Within vdW-DF2, CoHfSi (Pnma) is found to have a formation energy of -0.62 eV/atom.